We ran PBEsol on RuNiGe2 (space group P21, #4) (-1.6% biaxial strain in the (010) plane) and found that its distance from Ru to its farthest first-shell neighbor is 3.003 Å and its ε_⊥ (normal to the (010) plane) is 2.018 %.